Formula	Symmetry	System	Functional	Result
orthorhombic AsBePPb	I2$_{1}$2$_{1}$2$_{1}$	-	PET-OMAD-S (machine-learned potential)	volume 21.6 Å³/atom
monoclinic Ge$_{4}$Se$_{6}$Sn	C2/m	-	r²SCAN	calculated band gap 0.00 eV
rhombohedral BaCuIr$_{2}$	R3m	-3.6% biaxial strain in the (0001) plane	HSE	lowest optical phonon at the zone centre (negative if imaginary) 59.88 cm⁻¹
HfTiGe4	Amm2	+2.4% biaxial strain in the (001) plane	LDA (VWN)	density of states within about 0.2 eV of the Fermi level 0.358 states/eV per atom